Calculated properties

Crystal & Space group & System & Theory & Result \\
\hline
triclinic CuAgCdGeSe2Te2 & P1 & uniaxial [010] strain of -1% & r2SCAN & energy relative to the unstrained cell 0.314 meV/atom; uniaxial stress, positive in tension -0.332 GPa \\
Mo2Ni & I4/mcm & - & PET-OMat-S (machine-learned potential) & bulk modulus 228 GPa \\
rhombohedral Rb2K2MgP2 & R-3m & - & r2SCAN & lowest optical phonon at the zone centre (negative if imaginary) 43.29 cm⁻¹ \\
tetragonal Ag3In2Sn2 & I4mm & biaxially strained by +2% in the (001) plane & PBEsol & volume 21.6 Å³/atom \\